DFT results

Crystal	Space group	Case	Functional	Result
AgCuCl2	P3m1	-	GGA-PBE	cell length a 3.946 Å; c-axis length 6.921 Å; mass density 4.312 g/cm^3; nearest-neighbor distance averaged over all atoms 2.398 Å; minimum first-shell distance around Ag 2.556 Å; largest Ag–ligand distance in the first coordination shell 2.625 Å
Mo2SeS3	-	atomically thin sheet, uniaxial Δa/a_0 = -0.8%, with a the shortest lattice vector	PW91	VBM depth below vacuum 5.7 eV
Lu2ZnS4	Fd-3m	constrained to the Lu2CdS4 lattice	PET-OMat-S+D3(BJ) (machine-learned potential)	longitudinal sound velocity v_l (polycrystalline) 4.112 km s⁻¹; transverse acoustic velocity v_T in polycrystalline form 2.380 km s⁻¹; Debye temperature derived from elastic moduli 273.7 K
zinc-blende SiGe	F-43m	+2% uniaxial strain along [111]	GGA-PBEsol	lowest zone-centre optic mode frequency (negative when imaginary) 398.4 1/cm